## LiCrAmF6 (space group P21/c)
r2SCAN+U results
Li–F nearest-neighbor distance: 1.92 Å
Cr–F nearest-neighbor distance: 1.95 Å
Am–F nearest-neighbor distance: 2.34 Å

## LaAgIn3 (space group I4mm)
r2SCAN results
σ_abs/V for a small spherical nanoparticle in water at λ = 400–700 nm: 12 μm²/μm³
σ_abs/V for a small spherical nanoparticle in water at λ = 700–1350 nm: 4.1 μm²/μm³

## Pb2Cu3O2(NO3)2(SeO3)2 (space group Cmc21)
HSE06 results
calculated E_g^dir: 3.59 eV
calculated band gap in the presence of spin-orbit coupling: 3.39 eV

## KLiFeBr5 (space group C2/c)
HSE06 results
size of the largest magnetic moment inside any iron atomic sphere: 3.93 μ_B
size of the largest magnetic moment inside any bromine atomic sphere: 0.13 μ_B